DFT results

Formula & System & Functional & Remark & Result \\
\hline
amorphous InGaZnO4 & O atom (bonded to 1 In, 1 Ga and 2 Zn; 3.32 Å from the defect) at an O vacancy (charge 0; the missing O was bonded to 1 In and 3 Zn; nearest metals Zn at 1.6 Å, In at 1.7 Å, Zn at 1.8 Å, Zn at 2.8 Å and Zn at 3.3 Å) & HSE06 on r2SCAN geometries & such values missed their lab check; a learned potential made the glass; includes a lasting rearrangement of the glass & C_Q(¹⁷O) -2.39 MHz \\
amorphous indium gallium zinc oxide with an atomic ratio of In:Ga:Zn = 4:2:3 & O atom (bonded to 2 In and 1 Ga; 2.92 Å from the defect) at an O vacancy (charge 0; the missing O was bonded to 3 In; nearest metals In at 1.6 Å, In at 2.0 Å, In at 2.2 Å, Ga at 3.0 Å and Zn at 3.2 Å) & LAK on r2SCAN geometries & such values missed their lab check; a learned potential made the glass & C_Q(¹⁷O) 3.93 MHz \\
amorphous In-Ga-O with In:Ga = 3:1 & O atom (bonded to 2 In and 1 Ga; 2.61 Å from the defect) at an O vacancy (charge +2; the missing O was bonded to 2 In and 2 Ga; nearest metals In at 2.2 Å, Ga at 2.4 Å, In at 2.5 Å, Ga at 2.6 Å and Ga at 3.4 Å) & LAK on r2SCAN geometries & such values missed their lab check; a learned potential made the glass; includes a lasting rearrangement of the glass & C_Q(¹⁷O) 3.87 MHz \\
amorphous indium gallium zinc oxide with an atomic ratio of In:Ga:Zn = 5:1:3 & O atom (bonded to 3 In and 1 Zn; 2.88 Å from the defect) at an O vacancy (charge +2; the missing O was bonded to 3 In and 1 Zn; nearest metals Zn at 2.1 Å, In at 2.5 Å, In at 2.8 Å, In at 2.9 Å and Zn at 3.2 Å) & r²SCAN & such values missed their lab check; a learned potential made the glass; includes a lasting rearrangement of the glass & C_Q(¹⁷O) -3.15 MHz; EFG asymmetry parameter η 0.84 \\
amorphous indium gallium zinc oxide with an atomic ratio of In:Ga:Zn = 2:2:1 & O atom (bonded to 1 In and 2 Ga at 1.84 to 2.14 Å), pristine structure from quench run 4 & HSE06 on r2SCAN geometries & such values missed their lab check; a learned potential made the glass & C_Q(¹⁷O) 5.72 MHz \\
amorphous In-Zn-O with In:Zn = 1:1 & O atom (bonded to 2 In and 2 Zn; 2.84 Å from the defect) at an O vacancy holding two H (charge +2; as one H on metal and a hydroxyl; the missing O was bonded to 2 In and 1 Zn; nearest metals Zn at 1.9 Å, In at 2.0 Å, In at 2.3 Å, In at 3.2 Å and In at 3.4 Å) & r²SCAN & such values missed their lab check; a learned potential made the glass; the sign means little, as η is near 1 & C_Q(¹⁷O) 1.65 MHz; EFG asymmetry parameter η 0.90 \\
amorphous indium gallium zinc oxide with an atomic ratio of In:Ga:Zn = 10:1:1 & O atom (bonded to 4 In; 2.94 Å from the defect) at an O vacancy holding one H (charge -1; as H on metal; the missing O was bonded to 3 In; nearest metals In at 2.1 Å, In at 2.2 Å, In at 2.4 Å, Ga at 2.9 Å and In at 3.5 Å) & HSE06 on r2SCAN geometries & such values missed their lab check; a learned potential made the glass; it may ionize in a larger cell; metals trap two of the electrons, and in HSE06 such forms are almost never as stable as charge +1; includes a lasting rearrangement of the glass; the sign means little, as η is near 1 & C_Q(¹⁷O) 2.06 MHz \\
amorphous indium gallium zinc oxide with an atomic ratio of In:Ga:Zn = 5:1:6 & O atom (bonded to 1 In and 3 Zn; 3.09 Å from the defect) at an O vacancy holding one H (charge -1; as H on metal; the missing O was bonded to 1 In, 1 Ga and 2 Zn; nearest metals Zn at 2.0 Å, In at 2.1 Å, Zn at 2.3 Å, Ga at 2.4 Å and Zn at 2.9 Å) & r²SCAN & such values missed their lab check; a learned potential made the glass; it may ionize in a larger cell; metals trap two of the electrons, and in HSE06 such forms are almost never as stable as charge +1 & C_Q(¹⁷O) 3.00 MHz; EFG asymmetry parameter η 0.38 \\
amorphous indium gallium zinc oxide with an atomic ratio of In:Ga:Zn = 2:1:1 & O atom (bonded to 2 In and 1 Ga at 1.91 to 2.14 Å), pristine structure from quench run 3 & HSE06 on r2SCAN geometries & such values missed their lab check; a learned potential made the glass & C_Q(¹⁷O) 6.45 MHz \\
amorphous In-Zn-O with In:Zn = 1:3 & O atom (bonded to 1 In and 3 Zn; 3.51 Å from the defect) at interstitial H (charge +1; as a hydroxyl; nearest metals Zn at 2.5 Å, Zn at 2.5 Å, Zn at 2.5 Å, Zn at 2.6 Å and Zn at 2.7 Å) & HSE06 on r2SCAN geometries & such values missed their lab check; a learned potential made the glass; the sign means little, as η is near 1 & C_Q(¹⁷O) -1.77 MHz \\
amorphous In-Ga oxide (In:Ga = 1:1) & O atom (bonded to 3 Ga at 1.85 to 1.91 Å), defect-free, quenched sample 2 & r²SCAN & such values missed their lab check; a learned potential made the glass & C_Q(¹⁷O) 5.94 MHz; EFG asymmetry parameter η 0.21 \\
amorphous indium gallium zinc oxide with an atomic ratio of In:Ga:Zn = 1:1:2 & O atom (bonded to 2 Ga and 1 Zn; 2.77 Å from the defect) at interstitial H (charge -1; as H on metal; nearest metals Zn at 1.6 Å, Zn at 1.9 Å, Zn at 2.6 Å, Ga at 2.8 Å and Zn at 3.2 Å) & LAK on r2SCAN geometries & such values missed their lab check; a learned potential made the glass; usually not the lowest form at this charge & C_Q(¹⁷O) -4.15 MHz \\
amorphous form of In$_2$O$_3$ & O atom (bonded to 3 In; 3.21 Å from the defect) at an O vacancy (charge +2; the missing O was bonded to 4 In; nearest metals In at 2.1 Å, In at 2.2 Å, In at 2.9 Å, In at 3.0 Å and In at 3.9 Å) & LAK on r2SCAN geometries & such values missed their lab check; a learned potential made the glass & C_Q(¹⁷O) 5.11 MHz \\
amorphous In-Ga-O with In:Ga = 1:5 & O atom (bonded to 1 In and 2 Ga; 2.67 Å from the defect) at an O vacancy holding one H (charge +1; as H on metal; the missing O was bonded to 3 Ga; nearest metals Ga at 1.8 Å, Ga at 1.8 Å, Ga at 2.2 Å, Ga at 3.5 Å and Ga at 3.9 Å) & r²SCAN & such values missed their lab check; a learned potential made the glass & C_Q(¹⁷O) 5.68 MHz; EFG asymmetry parameter η 0.77 \\
amorphous indium gallium zinc oxide with an atomic ratio of In:Ga:Zn = 1:3:6 & O atom (bonded to 1 In, 1 Ga and 1 Zn at 1.86 to 2.12 Å), pristine structure from quench run 1 & r²SCAN & such values missed their lab check; a learned potential made the glass & C_Q(¹⁷O) 5.11 MHz; EFG asymmetry parameter η 0.42 \\
amorphous indium gallium zinc oxide with an atomic ratio of In:Ga:Zn = 3:1:1 & O atom (bonded to 4 In; 3.68 Å from the defect) at interstitial H (charge -1; as a hydroxyl; nearest metals In at 2.7 Å, In at 2.8 Å, In at 2.9 Å, Ga at 2.9 Å and Zn at 3.1 Å) & r²SCAN & such values missed their lab check; a learned potential made the glass; it may ionize in a larger cell; metals trap two of the electrons, and in HSE06 such forms are almost never as stable as charge +1; includes a lasting rearrangement of the glass & C_Q(¹⁷O) 2.83 MHz; EFG asymmetry parameter η 0.02 \\
amorphous In-Zn-O with In:Zn = 2:1 & O atom (bonded to 3 In; 3.17 Å from the defect) at an O vacancy (charge 0; the missing O was bonded to 3 In; nearest metals In at 1.6 Å, In at 2.0 Å, In at 2.3 Å, In at 3.6 Å and In at 3.6 Å) & r²SCAN & such values missed their lab check; a learned potential made the glass; it may ionize in a larger cell & C_Q(¹⁷O) -3.76 MHz; EFG asymmetry parameter η 0.69 \\
amorphous In-Ga-Zn oxide (In:Ga:Zn = 3:1:2) & O atom (bonded to 2 In and 2 Zn at 1.93 to 2.22 Å), defect-free, quenched sample 2 & HSE06 on r2SCAN geometries & such values missed their lab check; a learned potential made the glass & C_Q(¹⁷O) 3.61 MHz \\
amorphous form of Ga$_2$O$_3$ & O atom (bonded to 3 Ga at 1.86 to 1.91 Å) (the higher in coupling of 2 such), pristine structure from quench run 2 & HSE06 on r2SCAN geometries & such values missed their lab check; a learned potential made the glass & C_Q(¹⁷O) 6.22 MHz \\
amorphous In-Ga-Zn oxide (In:Ga:Zn = 1:3:2) & O atom (bonded to 2 In, 1 Ga and 1 Zn at 1.87 to 2.36 Å), defect-free, quenched sample 5 & r2SCAN with semicore states & such values missed their lab check; a learned potential made the glass & C_Q(¹⁷O) -2.84 MHz \\
amorphous indium gallium zinc oxide with an atomic ratio of In:Ga:Zn = 2:1:3 & O atom (bonded to 3 In and 1 Zn; 3.70 Å from the defect) at interstitial H (charge -1; as a hydroxyl; nearest metals Zn at 2.3 Å, Zn at 2.4 Å, Zn at 2.5 Å, In at 2.5 Å and Zn at 2.7 Å) & r²SCAN & such values missed their lab check; a learned potential made the glass; it may ionize in a larger cell; metals trap two of the electrons, and in HSE06 such forms are almost never as stable as charge +1; includes a lasting rearrangement of the glass & C_Q(¹⁷O) 1.45 MHz; EFG asymmetry parameter η 0.56 \\
amorphous Ga-Zn-O with Ga:Zn = 1:1 & O atom (bonded to 2 Ga and 1 Zn; 3.18 Å from the defect) at an O vacancy (charge +2; the missing O was bonded to 1 Ga and 3 Zn; nearest metals Zn at 2.0 Å, Zn at 2.3 Å, Zn at 2.5 Å, Ga at 3.2 Å and Ga at 3.2 Å) & HSE06 on r2SCAN geometries & such values missed their lab check; a learned potential made the glass; includes a lasting rearrangement of the glass & C_Q(¹⁷O) 5.75 MHz \\